Computed values

| Compound | Space group | System | Method | Remark | Result | experimental value |
|---|---|---|---|---|---|---|
| Hf2S6V | #148 | nanosheet, 1 layer | HSE06+D3(BJ) | - | net moment 0.1 μB/atom | - |
| Hf2S2Se4Zr | #156 | - | r2SCAN+rVV10 | - | lattice constant a 3.723 Å; lattice constant c 18.29 Å | - |
| Ba2O18Ru7 | #2 | phosphorus atom occupying an oxygen lattice site (P_O) (site 8 of 9), 1 in 18 | r2SCAN meta-GGA | doubtful | density of states within about 0.4 eV of the Fermi level 0.359 states/eV per atom; spin polarisation near the Fermi level -9.57 %; net spin moment of the cell 1.092 μB; largest spin moment on one atom 1.224 μB | - |
| perite (BiClO2Pb) | - | (110)-oriented surface, 5.1 Å film | r2SCAN meta-GGA | - | electron affinity 2.3 eV | - |
| Ni5Pd7 | #12 | - | MEAM (force field) | - | volume 13 Å³/atom | - |
| (110) MgSc4Y surface | #123 | 9.4 Å film | HSE06 hybrid DFT | - | density of states within about 0.2 eV of the Fermi level 1.100 states/eV per atom | - |
| RhSi3Y3 | #2 | neutral yttrium-site vacancy (V_Y) (16-fold site), 28-atom cell | BEEF-vdW | - | density of states within about 0.4 eV of the Fermi level 0.613 states/eV per atom | - |
| PtRuTa2 | #139 | iron atom occupying a ruthenium lattice site (Fe_Ru), 1 in 8 | r2SCAN meta-GGA | - | density of states within about 0.4 eV of the Fermi level 0.702 states/eV per atom | - |
| Ge2NiZr2 | #12 | iron atom occupying a nickel lattice site (Fe_Ni), 1 in 6 | HSE06 hybrid DFT | doubtful: it includes the strain energy of another functional's geometry | substitution energy 2.1 eV | - |
| (100) Ga3Sr2 surface | #43 | 15.6 Å film | SG4 | - | work function 2.4 eV | - |
| Ca3La2 | #166 | - | PET-MAD-S 1.6 (machine-learned potential) | - | volume 40 Å³/atom | - |
| (001) CuIr surface | #129 | 14.0 Å film | HSE06 hybrid DFT | - | theoretical band gap 0.0 eV | - |
| Ge2Se10Sn3 | #2 | neutral tin self-interstitial (Sn_i), 30-atom cell, from the pure elements | SG4 | doubtful: it includes the strain energy of another functional's geometry | defect formation energy -0.8 eV | - |
| Ba4Ge8In2PbPt4Sn | #107 | - | DFT (PBEsol) | - | energy of formation -0.6 eV/atom | - |
| InNiY | #189 | - | r2SCAN meta-GGA | - | density of states within about 0.4 eV of the Fermi level 0.673 states/eV per atom | - |
| (10-10) Ga3NiRh2Zr3 surface | #189 | 12.3 Å film | BEEF-vdW | doubtful: it includes the strain energy of another functional's geometry | surface energy 1.9 J/m2 | - |
| Co4FeIr | #47 | - | DFT (PBEsol) | not the ground state | density of states within about 0.4 eV of the Fermi level 1.408 states/eV per atom; spin polarisation near the Fermi level -18.38 %; largest spin moment on one atom 2.558 μB | - |
| (100) copper indium sulfide surface | #62 | 12.8 Å film | HSE03+SOC | - | electron affinity 4.7 eV | CuInS2 (chalcopyrite, I-42d): electron affinity 4.04 eV |
| Y3Rh2NiIn3 | P-62m | (10-10) surface, 6.4 Å film | DFT (PBEsol) | - | density of states within about 0.2 eV of the Fermi level 0.649 states/eV per atom | - |
| As3B5InP3 | #8 | tellurium atom occupying an arsenic lattice site (Te_As) (next to 3 B and 1 In), 1 in 9 | r2SCAN-L | - | density of states within about 0.4 eV of the Fermi level 0.186 states/eV per atom | - |
| CaMo2O8Sr | #119 | neutral molybdenum-site vacancy (V_Mo) (site 2 of 2), 36-atom cell | DFT (PBEsol) | - | net spin moment of the cell 6 μB; largest spin moment on one atom 1.365 μB | - |
| Ge4SSe7Sn4 | #6 | - | HSE06 hybrid DFT | - | theoretical widest gap near the Fermi level 1.062 eV; theoretical gap between filled and empty levels 1.062 eV | - |
| CdF6Hf | - | film, in (001) orientation,, about 8 Å thick, with Cl for the outermost F | r2SCAN meta-GGA | - | theoretical band gap 4.4 eV | - |
| Ba2OsBiO6 | R-3 | S substituting for O, 1 in 18 | r2SCANh | not the ground state | theoretical widest gap near the Fermi level 1.816 eV; theoretical gap between filled and empty levels 1.816 eV; net spin moment of the cell 9 μB; largest spin moment on one atom 1.644 μB | - |